First-principles data

amorphous Si–Na–Al–O (21.9 at.% Si, 12.1 at.% Na, 6.5 at.% Al and 59.5 at.% O) | r²SCAN+rVV10 (remark: a learned potential made the glass) | Cahill-Pohl minimum thermal conductivity at 300 K 0.99 W/(m K) | Cahill-Pohl minimum thermal conductivity at high temperature 1.1 W/(m K) | longitudinal speed of sound 5.33 km/s | transverse speed of sound 3.17 km/s
amorphous Si–B–Al–O (21.4 at.% Si, 9.3 at.% B, 5 at.% Al and 64.3 at.% O) | r²SCAN+rVV10 (remark: a learned potential made the glass) | Cahill-Pohl minimum thermal conductivity at 300 K 0.98 W/(m K) | Cahill-Pohl minimum thermal conductivity at high temperature 1.1 W/(m K) | longitudinal speed of sound 5.35 km/s | transverse speed of sound 3.21 km/s
amorphous Ga–Sn–O (34.8 at.% Ga, 4.3 at.% Sn and 60.9 at.% O) | r²SCAN+rVV10 (remark: a learned potential made the glass) | Cahill-Pohl minimum thermal conductivity at 300 K 1.1 W/(m K) | Cahill-Pohl minimum thermal conductivity at high temperature 1.2 W/(m K) | longitudinal speed of sound 5.61 km/s | transverse speed of sound 2.87 km/s
amorphous Si73Al22Ca5 oxide | r²SCAN+rVV10 (remark: a learned potential made the glass) | Cahill-Pohl minimum thermal conductivity at 300 K 1.1 W/(m K) | Cahill-Pohl minimum thermal conductivity at high temperature 1.2 W/(m K) | longitudinal speed of sound 5.94 km/s | transverse speed of sound 3.53 km/s
amorphous As21Ge15Te64 | r²SCAN+rVV10 (remark: a learned potential made the glass; its conductivities tend to be high) | Cahill-Pohl minimum thermal conductivity at 300 K 0.25 W/(m K) | Cahill-Pohl minimum thermal conductivity at high temperature 0.25 W/(m K) | longitudinal speed of sound 2.22 km/s | transverse speed of sound 1.22 km/s
amorphous Al–Si–Ba–O–N (31.8 at.% Al, 7.7 at.% Si, 3.4 at.% Ba, 37.6 at.% O and 19.4 at.% N) | r²SCAN+rVV10 (remark: a learned potential made the glass) | Cahill-Pohl minimum thermal conductivity at 300 K 1.3 W/(m K) | Cahill-Pohl minimum thermal conductivity at high temperature 1.6 W/(m K) | longitudinal speed of sound 7.39 km/s | transverse speed of sound 4.10 km/s
amorphous Hf–Si–Al–O (18.4 at.% Hf, 11.2 at.% Si, 4.4 at.% Al and 65.9 at.% O) | r²SCAN+rVV10 (remark: a learned potential made the glass) | Cahill-Pohl minimum thermal conductivity at 300 K 0.89 W/(m K) | Cahill-Pohl minimum thermal conductivity at high temperature 0.98 W/(m K) | longitudinal speed of sound 4.71 km/s | transverse speed of sound 2.59 km/s
amorphous Si56Mg32Y12 oxide | r²SCAN+rVV10 (remark: a learned potential made the glass) | Cahill-Pohl minimum thermal conductivity at 300 K 1.1 W/(m K) | Cahill-Pohl minimum thermal conductivity at high temperature 1.3 W/(m K) | longitudinal speed of sound 6.05 km/s | transverse speed of sound 3.35 km/s
amorphous Si66Al34 oxynitride with 11% N | r²SCAN+rVV10 (remark: a learned potential made the glass) | Cahill-Pohl minimum thermal conductivity at 300 K 1.2 W/(m K) | Cahill-Pohl minimum thermal conductivity at high temperature 1.4 W/(m K) | longitudinal speed of sound 6.67 km/s | transverse speed of sound 3.90 km/s
amorphous Hf–W–La–O (17 at.% Hf, 11.3 at.% W, 1.5 at.% La and 70.2 at.% O) | r²SCAN+rVV10 (remark: a learned potential made the glass) | Cahill-Pohl minimum thermal conductivity at 300 K 0.70 W/(m K) | Cahill-Pohl minimum thermal conductivity at high temperature 0.75 W/(m K) | longitudinal speed of sound 3.81 km/s | transverse speed of sound 2.05 km/s
amorphous Si–La–O–N (24.4 at.% Si, 12.6 at.% La, 53.5 at.% O and 9.4 at.% N) | r²SCAN+rVV10 (remark: a learned potential made the glass) | Cahill-Pohl minimum thermal conductivity at 300 K 0.95 W/(m K) | Cahill-Pohl minimum thermal conductivity at high temperature 1.1 W/(m K) | longitudinal speed of sound 5.26 km/s | transverse speed of sound 2.91 km/s
amorphous SiCN:H (35 at.% Si, 11 at.% C, 33 at.% N and 21 at.% H, ρ = 2.658 g/cm³) | r²SCAN+rVV10 (remark: a learned potential made the glass) | Cahill-Pohl minimum thermal conductivity at 300 K 1.6 W/(m K) | Cahill-Pohl minimum thermal conductivity at high temperature 2.5 W/(m K) | longitudinal speed of sound 9.46 km/s | transverse speed of sound 5.61 km/s